Simulation summary

At the r2SCAN meta-GGA level, RbZn2VMoO8 in P21/c shows a bulk modulus of 22 GPa.
At the DFT (PBEsol) level, Ge₁₇Se₂ in R3̄m shows a bulk modulus of 64 GPa.
At the r2SCAN meta-GGA level, BaSr₉Be₄Ti₂N₁₂ in P4/nmm shows a bulk modulus of 87 GPa.
According to r2SCAN meta-GGA, ZrPd₂Pt intermetallic in Cmcm has a bulk modulus of 204 GPa.
At the r2SCAN meta-GGA level, orthorhombic Y-123 shows a bulk modulus of 126 GPa. Experiment gives it a bulk modulus of 72.5 GPa (200 K, bulk YBCO with microcracks).
At the r2SCAN meta-GGA level, the zirconium tantalum tungsten carbide ZrTaWC₃ in C2/m shows a bulk modulus of 316 GPa.
According to r2SCAN meta-GGA, the titanium gold carbide Ti₃Au₂C₂ in P3̄m1 has a bulk modulus of 170 GPa.
At the r2SCAN meta-GGA level, the scandium nickel platinum silicide Sc₆Ni₁₂Pt₄Si₇ in F4̄3m shows a bulk modulus of 181 GPa.
At the r2SCAN meta-GGA level, LaCo2Ge2 in I4/mmm shows a bulk modulus of 105 GPa.
At the r2SCAN+rVV10 level, Cs₂WO(O₂)F₄ in Cmc2₁ shows a bulk modulus of 16 GPa.
At the r2SCAN+rVV10 level, Cs2K2MgIn2As4 in Pbcm shows a bulk modulus of 23 GPa.
According to r2SCAN meta-GGA, the vanadium osmium boride VOsB₄ in Pmma has a bulk modulus of 305 GPa.